Calculated properties

KZn4SnAs2 (P-6m2) | phonons alone in PBEsol, at 300 K | mean free path of electrons at 300 K: 8.8 nm
Sr2N (R-3m, No. 166) | phonons alone in PBEsol, at 300 K | mean free path of electrons at 300 K: 38.8 nm
YBe2Al2 (I4/mmm) | phonons alone in PBEsol, at 300 K | mean free path of electrons at 300 K: 18.2 nm
HfSiSe (P4/nmm, No. 129) | phonons alone in PBEsol, at 300 K | mean free path of electrons at 300 K: 23.1 nm
TiAl3-type HfGa3 | phonons alone in PBEsol, at 300 K | mean free path of electrons at 300 K: 13.8 nm
ZrZnGa2 (P4/mmm, No. 123) | phonons alone in PBEsol, at 300 K | mean free path of electrons at 300 K: 19.0 nm
SrPdP (P63/mmc, No. 194) | phonons alone in PBEsol, at 300 K | mean free path of electrons at 300 K: 5.8 nm
MgPt (P4/mmm, No. 123) | phonons alone in r2SCAN, at 300 K | mean free path of electrons at 300 K: 50.1 nm
NaHf3P4 (R-3m, No. 166) | phonons alone in PBEsol, at 300 K | mean free path of electrons at 300 K: 5.7 nm
Ni5Be2H2 (I4/mmm, No. 139) | phonons alone in PBEsol, at 300 K | mean free path of electrons at 300 K: 18.3 nm
antiperovskite Sc3InB (Pm-3m, No. 221) | phonons alone in PBEsol, at 300 K | mean free path of electrons at 300 K: 2.3 nm
BaNi2Ge (P63/mmc, No. 194) | phonons alone in PBEsol, at 300 K | mean free path of electrons at 300 K: 5.0 nm
La2Ni2I (Ama2, No. 40) | phonons alone in r2SCAN, at 300 K | mean free path of electrons at 300 K: 2.7 nm
NaSrAu2P2 (P-3m1, No. 164) | phonons alone in PBEsol, at 300 K | mean free path of electrons at 300 K: 16.5 nm
CaN2 (I4/mmm, No. 139) | phonons alone in PBEsol, at 300 K | mean free path of electrons at 300 K: 7.4 nm
PtOsO4 (Cmmm, No. 65) | phonons alone in PBEsol, at 300 K | mean free path of electrons at 300 K: 2.2 nm